Simulation summary

monoclinic CHfN₂Zr₂ (space group C2, no. 5) (under uniaxial strain of +2.4% in the [010] direction) was studied in PET-OMat-S (machine-learned potential), where its volume equals 12.4 Å³ per atom.

Within GGA-PBEsol, Na4AgF3Br2 (space group Immm) (-2% uniaxial strain along [010]) is found to have a computed smallest direct gap of 1.567 eV.

monoclinic HfSnTe₈Zr₂ (space group Cm, no. 8) was studied in rev-vdW-DF2, where its computed band gap equals 0.00 eV.

Within GGA-PBE, tetragonal C₂CdPt (space group P4/nmm, no. 129) (under 5 GPa) is found to have a lattice constant a of 3.920 Å, a lattice constant c of 6.922 Å, a density of 10.35 g/cm³, a mean distance to the nearest neighbour of 1.767 Å, a shortest distance from Cd to its first shell of neighbours of 2.183 Å and a longest distance from Cd to its first shell of neighbours of 2.183 Å.